[PBEsol] Al3 Ni3 Ti1 W1 (space group R3m, #160), +3.6% shear strain between [11-20] and [0001]: mean distance to the nearest neighbour = 2.452 Å, shortest distance from Al to its first shell of neighbours = 2.481 Å, longest distance from Al to its first shell of neighbours = 2.989 Å
[PBEsol] L21 Ni2MnGa, +4.5% biaxial strain in the (111) plane, other dimensions held: mean distance to the nearest neighbour = 2.469 Å, shortest distance from Ga to its first shell of neighbours = 2.464 Å, longest distance from Ga to its first shell of neighbours = 2.575 Å
[PBE] Al3 As2 Ga2 P3 (space group Cm, #8), -4.5% biaxial strain in the (100) plane, other dimensions held: mean distance to the nearest neighbour = 2.329 Å, shortest distance from Al to its first shell of neighbours = 2.316 Å, longest distance from Al to its first shell of neighbours = 2.413 Å
[PBEsol] cubic SrTiO3 (space group Pm-3m), +1.6% uniaxial strain along [110], other dimensions held: mean distance to the nearest neighbour = 2.114 Å, shortest distance from Ti to its first shell of neighbours = 1.946 Å, longest distance from Ti to its first shell of neighbours = 1.962 Å
[r²SCAN] Al1 B1 N3 Sc1 (space group P3m1, #156), on the lattice of GaAlBN3: mean distance to the nearest neighbour = 1.709 Å, mean distance from the Sc site to its 4 nearest neighbours = 1.961 Å
[PBEsol] Ga2 In1 N3 (space group P3m1, #156), +3% biaxial strain in the (0001) plane, other dimensions held: mean distance to the nearest neighbour = 2.010 Å, shortest distance from In to its first shell of neighbours = 2.119 Å, longest distance from In to its first shell of neighbours = 2.205 Å
[PBEsol] Ni3Fe (space group R-3m), +1% biaxial strain in the (11-20) plane, other dimensions held: mean distance to the nearest neighbour = 2.460 Å, shortest distance from Fe to its first shell of neighbours = 2.460 Å, longest distance from Fe to its first shell of neighbours = 2.487 Å
[r²SCAN] Bi2Se3 (bismuth selenide), nanosheet: mean distance to the nearest neighbour = 2.903 Å, height between the outermost atoms = 6.995 Å, lattice constant a = 4.156 Å, mean distance from the Se site to its first shell of neighbours = 2.974 Å
[PBEsol] HfNb2WN4 (space group Pmm2), +1.5% biaxial strain in the (001) plane, other dimensions held: mean distance to the nearest neighbour = 2.187 Å, shortest distance from Nb to its first shell of neighbours = 2.193 Å, longest distance from Nb to its first shell of neighbours = 2.256 Å
[PBEsol] In3 P2 Sb1 (space group I-4m2, #119), on the lattice of In3As2Sb: mean distance to the nearest neighbour = 2.671 Å, mean distance from the P site to its 4 nearest neighbours = 2.640 Å
[rev-vdW-DF2] Mo1 S1 Se1 (space group P-6m2, #187), +2.25% shear strain between [1-100] and [0001]: mean distance to the nearest neighbour = 2.474 Å, shortest distance from Se to its first shell of neighbours = 2.525 Å, longest distance from Se to its first shell of neighbours = 2.527 Å
[PBEsol] Eu1 Ge2 Zn2 (space group P4/nmm, #129), +4.5% biaxial strain in the (110) plane, other dimensions held: mean distance to the nearest neighbour = 2.705 Å, shortest distance from Eu to its first shell of neighbours = 3.255 Å, longest distance from Eu to its first shell of neighbours = 3.490 Å
[PBEsol] Cd2 Pt1 (space group Fm-3m, #225): mean distance to the nearest neighbour = 2.746 Å, lattice constant a = 6.341 Å, mean distance from the Cd site to its 4 nearest neighbours = 2.746 Å
[PBEsol] GeSi15 (space group P3m1), +3.6% shear strain between [0001] and [11-20]: mean distance to the nearest neighbour = 2.347 Å, shortest distance from Ge to its first shell of neighbours = 2.362 Å, longest distance from Ge to its first shell of neighbours = 2.408 Å
[PBEsol] Ga3 In2 N5 (space group R3m, #160), +2% biaxial strain in the (0001) plane, other dimensions held: mean distance to the nearest neighbour = 2.009 Å, shortest distance from In to its first shell of neighbours = 2.119 Å, longest distance from In to its first shell of neighbours = 2.187 Å
[PBE] Ge2 Hg3 K2 Se8 (space group C2, #5), on the lattice of K2Hg3Ge2S8: mean distance to the nearest neighbour = 2.515 Å, mean distance from the Se site to its first shell of neighbours = 2.456 Å
[PBE] Se1 Te1 Ti1, nanosheet, -1% uniaxial strain along a shortest lattice vector: mean distance to the nearest neighbour = 2.624 Å, height between the outermost atoms = 3.296 Å, shortest distance from Ti to its first shell of neighbours = 2.537 Å, longest distance from Ti to its first shell of neighbours = 2.810 Å, transverse strain in the plane = 0.238 %
[r²SCAN] C1 N3 V4 (space group P3m1, #156), -2.25% uniaxial strain along [11-20], other dimensions held: mean distance to the nearest neighbour = 1.872 Å, shortest distance from N to its first shell of neighbours = 1.851 Å, longest distance from N to its first shell of neighbours = 1.934 Å
[PBE] antiperovskite Fe3ZnC, +1.6% biaxial strain in the (001) plane, other dimensions held: mean distance to the nearest neighbour = 2.065 Å, shortest distance from C to its first shell of neighbours = 1.892 Å, longest distance from C to its first shell of neighbours = 1.922 Å
[PBEsol] MgCu2SnTe4 (space group I-4), -1.5% uniaxial strain along [001], other dimensions held: mean distance to the nearest neighbour = 2.595 Å, shortest distance from Sn to its first shell of neighbours = 2.798 Å, longest distance from Sn to its first shell of neighbours = 2.798 Å
[PBEsol] CsCl-type nickel monoaluminide, +4.5% shear strain between [110] and [001]: mean distance to the nearest neighbour = 2.430 Å, shortest distance from Al to its first shell of neighbours = 2.430 Å, longest distance from Al to its first shell of neighbours = 2.535 Å
[PBEsol] B1 hafnium nitride (remark: doubtful): mean distance to the nearest neighbour = 2.245 Å
[rev-vdW-DF2] Bi1 Ge2 Sb1 Te5 (space group R3m, #160), +4.5% shear strain between [11-20] and [0001]: mean distance to the nearest neighbour = 2.965 Å, shortest distance from Te to its first shell of neighbours = 2.835 Å, longest distance from Te to its first shell of neighbours = 3.285 Å
[PBEsol] Zr3AlC2 (space group P63/mmc), on the lattice of Ti3AlC2: mean distance to the nearest neighbour = 2.244 Å, mean distance from the Zr site to its first shell of neighbours = 2.173 Å